Calculated properties

[HSE06] MgCdSeTe in R3m, No. 160, external pressure of 3 GPa: computed E_g (direct) = 1.922 eV